- silanol-terminated SiO₂(101) in the α-cristobalite structure, αOH = 4.9 OH/nm² (single silanols only), reaction O-H* + WF6 → O-WF5* + HF (first ligand exchange), 1.63 nm² surface cell: HSE06-D3(BJ)//r2SCAN+rVV10 (remark: r2SCAN+rVV10 missed its lab check on barriers) Ea (relative to the adsorbed state) 0.83 eV, relative energy of the transition state (zero = separated reactants) 0.43 eV, barrier for the back reaction of the adsorbed products 0.80 eV, overall activation energy, largest rise from any state to a later one, with desorption included 0.83 eV
- Si(111):H with one H per top Si, etch step (*Si)3SiH + Cl2(g) → (*Si)3SiCl + HCl(g) (Cl2 replacing H), 1.15 nm² surface cell: HSE06-D3(BJ)//r2SCAN+rVV10 with a CCSD(T) cluster correction (remark: r2SCAN+rVV10 missed its lab check on barriers; a lower path may exist) activation energy Ea, referenced to the adsorbed state 0.76 eV, apparent activation barrier relative to the separated reactants 0.61 eV, ETS − E_products(ads) 3.54 eV, overall energy barrier, desorption included (largest energy rise from any state to any later state) 0.76 eV